Calculated properties

Y7In3N2 (space group Cmmm, no. 65) was studied in r2SCAN meta-GGA, where its magnetic moment per atom equals 0.0 μB/atom.

Ca4Fe9O17 (space group P1, no. 1) was studied in r2SCAN+U, where its shear elastic modulus equals 58 GPa and its Young's modulus E equals 153 GPa.

The (10-14) surface plane of MnZrO3 (space group R-3, no. 148) was studied in r2SCAN+U, where its specific surface energy equals 0.9 J m⁻².

The (0 0 1) surface plane of Zr4CuO2 (space group Cmcm, no. 63) was studied in r2SCAN meta-GGA, where its specific surface energy equals 1.6 J m⁻².

Within r2SCAN meta-GGA, the (001) surface of Sr2ErBiO6 (space group P21/c) (remark: with the H2O split) is found to have a H2O adsorption energy (ΔE_ads) at a cationic metal or metalloid center of -1.98 eV.

Within r2SCAN meta-GGA, Cu2Al2SeS3 (space group C2, no. 5) is found to have a density ρ of 3.88 g/cm3, a ΔE vs. competing phases of 5 meV atom⁻¹ and an E_coh per atom of 4.21 eV atom⁻¹.

The (0 0 1) surface plane of Pr2ZnBi4 (space group P-4m2, no. 115) was studied in r2SCAN meta-GGA, where its r2SCAN E_ads(H2, molecular) equals -0.10 eV.

Within r2SCAN meta-GGA, Sr3AlGe2 (space group C2/m, no. 12) is found to have a K_0 of 33 GPa.

Within r2SCAN meta-GGA, Ag2CuAsSe4 (space group I-4) is found to have an E_form of the lowest-energy stoichiometric antisite pair of 0.11 eV.

Zn2Ta2O7 (space group C2/m, no. 12) (atoms: as cut) was studied in DD-RSH-CAM, where its computed DD-RSH-CAM band gap equals 6.81 eV.

LuNi2Ge2 (space group I4/mmm, no. 139) was studied in r2SCAN meta-GGA, where its density ρ equals 9.40 g/cm3, its ΔE vs. competing phases equals -29 meV atom⁻¹, its E_coh per atom equals 4.91 eV atom⁻¹ and its DOS at the Fermi level equals 0.59 per eV per atom.

Within HSE06 hybrid DFT, ZrGe2O6 (space group P-31m, no. 162) is found to have a computed minimum direct band gap of 5.54 eV, a density ρ of 5.90 g/cm3 and a ΔE vs. competing phases of 30 meV atom⁻¹.

Fe2Co5Si (space group P4/mmm) was studied in r2SCAN meta-GGA, where its magnetic moment per atom equals 1.8 μB/atom.

Mg4Te3Se (space group Pmn2_1, no. 31) was studied in DD-r2SCANH with spin-orbit coupling, where its E_g^dir − E_g (DD-r2SCANH) equals 0.00 eV.

The (0 0 1) surface plane of Zr3Se (space group P4_2/n, no. 86) was studied in r2SCAN meta-GGA, where its workfunction equals 3.5 eV.

Nd2Pd21As6 (space group Fm-3m, no. 225) was studied in r2SCAN meta-GGA, where its density ρ equals 10.27 g/cm3, its ΔE vs. competing phases equals -12 meV atom⁻¹ and its DOS at the Fermi level equals 0.27 per eV per atom.

CuHg8Zn7O16 (space group P-1, no. 2) was studied in r2SCANh, where its formation enthalpy equals -0.9 eV atom⁻¹.

Within r2SCAN+rVV10, the (10-13) surface plane of GeSb4Se7 (space group P-3m1, no. 164) is found to have a specific surface energy of 0.3 J m⁻².

A neutral Ge vacancy in Ca2Ge7O16 (space group P-4b2) was studied in PBE0, where its vacancy-induced change in total magnetic moment equals 0.00 μ_B.

Within r2SCAN meta-GGA, MnAl6Si2 (space group P-62m) is found to have a magnetic moment per atom of 0.0 μB/atom.

tin hexaselenohypodiphosphate (space group Pc, no. 7) was studied in r2SCAN+rVV10, where its formation enthalpy equals -0.3 eV atom⁻¹.

Within r2SCAN meta-GGA, La3Cu9Al2 (space group Immm, no. 71) is found to have a computed E_gap of 0.0 eV.

Hf2Nb3Si4 (space group P21/c) was studied in r2SCAN meta-GGA, where its formation enthalpy equals -0.9 eV atom⁻¹.

Zr2CuAs (space group P21/m) was studied in r2SCAN meta-GGA, where its average volume per atom equals 18 Å³/atom.

LaSbTe (space group P4/nmm, no. 129) was studied in r2SCAN meta-GGA, where its density ρ equals 6.81 g/cm3, its ΔE vs. competing phases equals 8 meV atom⁻¹, its E_coh per atom equals 4.39 eV atom⁻¹ and its DOS at the Fermi level equals 0.22 per eV per atom.

Within r2SCAN+U, BaCu2V2O8 (space group I-42d, no. 122) is found to have a formation enthalpy of -2.1 eV atom⁻¹.

Within r2SCAN+D4, AlGeTe3 (space group P-31m, no. 162) is found to have a magnetic moment per atom of 0.0 μB/atom.

Within DD-r2SCANH, triclinic CaSi2O5 is found to have an E_g^dir − E_g (DD-r2SCANH) of 0.25 eV.

O at an interstitial site (O_{i}) in Ti3N2 (space group R-3c, no. 167) was studied in r2SCAN meta-GGA (remark: with one N atom pushed out of its site), where its effective volume of one added oxygen atom equals 2.0 Å^3.

Within G₀W₀@r2SCAN, before the exciton, In2(CN2)3 (space group R-3c, no. 167) is found to have a computed G₀W₀ quasiparticle gap (excitonic effects neglected) of 4.26 eV.

Within r2SCAN+rVV10, MnGe2Te4 (space group R-3m) is found to have a magnetic moment per atom of 0.0 μB/atom.

Mn5GeSi2 (space group Cmcm, no. 63) was studied in r2SCAN meta-GGA, where its shear elastic modulus equals 81 GPa and its Young's modulus E equals 204 GPa.